DFT results

PBEsol predicts that MnP-type iron arsenide (Pnma) (+1.5% isotropic strain within the (100) plane) (remark: doubtful) has a N(E) within ~0.2 eV of E$_{F}$ of 0.406 states/eV per atom and an E$_{strain}$ of 4.876 meV/atom.
PBEsol gives CaLaSn$_{6}$ (P4/mmm) a N(E) within ~0.2 eV of E$_{F}$ of 0.468 states/eV per atom.
r²SCAN gives Hf3Ge2 (P4/mbm) (+1.2% uniaxial strain along [110]) a N(E) within ~0.2 eV of E$_{F}$ of 0.602 states/eV per atom, an E$_{strain}$ of 1.637 meV/atom and an applied uniaxial stress (σ > 0 for tension) of 2.357 GPa.
PBE gives CaCu$_{2}$Se$_{4}$Sr (P4/mmm) (-1.5% isotropic strain within the (100) plane) a N(E) within ~0.2 eV of E$_{F}$ of 0.322 states/eV per atom, an E$_{strain}$ of 2.750 meV/atom and a mean in-plane stress σ$_{∥}$ (positive = tensile) of -1.175 GPa.
PBEsol predicts that CoNi3Al4 (P4/mmm) (-1.5% biaxial strain in the (001) plane) has a N(E) within ~0.2 eV of E$_{F}$ of 0.602 states/eV per atom, an E$_{strain}$ of 2.602 meV/atom and a mean in-plane stress σ$_{∥}$ (positive = tensile) of -2.151 GPa.
rev-vdW-DF2 gives CN$_{4}$Nb$_{4}$Zr (R3m) (P = 7.5 GPa) a N(E) within ~0.2 eV of E$_{F}$ of 0.440 states/eV per atom.
PBEsol gives In$_{3}$Ni$_{2}$ (P-3m1) a N(E) within ~0.2 eV of E$_{F}$ of 0.337 states/eV per atom.
PBEsol gives hexagonal cobalt(II) sulfide a N(E) within ~0.2 eV of E$_{F}$ of 0.801 states/eV per atom and an average Fermi velocity of 2.976 10⁵ m/s.
PBE gives HfPdSiW (Pmmm) (P = 2.5 GPa) a N(E) within ~0.2 eV of E$_{F}$ of 0.551 states/eV per atom.
PBE predicts that AlB$_{3}$P$_{2}$Sb$_{2}$ (Amm2) has a N(E) within ~0.2 eV of E$_{F}$ of 0.167 states/eV per atom.
PBEsol predicts that Hf2Ni2Sn (P4/mbm) has a N(E) within ~0.2 eV of E$_{F}$ of 0.428 states/eV per atom.
revPBE gives N$_{2}$NbZr (P4/mmm) a N(E) within ~0.2 eV of E$_{F}$ of 0.454 states/eV per atom and an average Fermi velocity of 8.300 10⁵ m/s.
optB88-vdW predicts that an ultrathin sheet of MoReS$_{4}$ (in-plane strain: +2%, biaxial) has a N(E) within ~0.2 eV of E$_{F}$ of 0.563 states/eV per atom, an E$_{strain}$ of 5.994 meV/atom and an average in-plane stress σ$_{2D}$ (+ tensile, − compressive) of 1.565 N/m.
revPBE predicts that GaGe$_{2}$SbTe$_{5}$ (P3m1) ((0001) plane strained biaxially by +1.5%, remaining dimensions unchanged) has a N(E) within ~0.2 eV of E$_{F}$ of 0.256 states/eV per atom.
PBE predicts that C$_{3}$Sn (Imm2) has a N(E) within ~0.2 eV of E$_{F}$ of 0.228 states/eV per atom.
PBEsol predicts that CoFeNi$_{2}$ (Pmm2) (-3% isotropic strain within the (001) plane) has a N(E) within ~0.2 eV of E$_{F}$ of 0.729 states/eV per atom, a spin polarization near the Fermi level of -55.99 %, a largest local spin magnetic moment μ$_{spin}$ of 2.719 μB, an E$_{strain}$ of 21.01 meV/atom and a mean in-plane stress σ$_{∥}$ (positive = tensile) of -10.62 GPa.